BaPdBi in Pnma, (101) surface by r2SCAN meta-GGA -> work function 2.18 eV
Zn3Cd12GeS16 in I-43m, no. 217 by r²SCANh -> computed band gap with spin-orbit coupling 1.68 eV, density 4.56 g/cm³, energy above competing phases 47 meV/atom
alpha-sodium aluminate, nonmagnetic calculation by r²SCAN+rVV10 -> density 3.65 g/cm³, cohesive energy 5.48 eV/atom [experimental value: NaAlO2 (α-NaFeO2 type, R-3m): density 3.61 g/cm³ (high-pressure form, synthesised at 110 kbar and 900 C)]
PrSr8Ba7O16 in R-3m, no. 166, (10-14) face by r2SCAN meta-GGA -> surface energy 0.47 J/m²
WSn7O16 in Immm, no. 71 by DFT (PBEsol) (remark: the magnetic order is undecided) -> largest atomic moment 0.24 μB, magnetisation 0.02 T, size of the spin polarisation at Fermi level 29 %, lead of parallel spins over the best other order 4 meV per magnetic atom
bismuth titanate (Bi4Ti3O12) in Cc, no. 9 by HSE06 hybrid DFT -> net moment 0.00 μB per atom
D03 GaFe3 in Fm-3m, no. 225, (210) face by r2SCAN meta-GGA -> surface energy 2.00 J/m²
HfNF in P21/c, no. 14, nonmagnetic calculation by r2SCAN meta-GGA -> density 9.45 g/cm³, cohesive energy 6.86 eV/atom
CaNiVO9P2 in Pnma, no. 62 by r²SCAN+U -> shear modulus 51 GPa, Young's modulus 129 GPa
AlSe in R3m by HSE06 hybrid DFT -> computed least direct gap 3.32 eV, computed band gap with spin-orbit coupling 2.40 eV, density 3.14 g/cm³, energy above competing phases -11 meV/atom
niobium (Nb), (321) face by r²SCAN+rVV10 -> work function 4.18 eV [experimental value: Nb (bcc, Im-3m): work function 4 eV (thermionic emission)]
SnBaP in P4/nmm, no. 129 by r2SCAN meta-GGA -> volume 32.7 Å³ per atom